Computed values

PET-OMat corrected by r2SCAN, by classical dynamics predicts that ScCrF₆ (Fm3̄m) has a mean coefficient of linear thermal expansion between 300 and 800 K of 23.1 ppm/°C.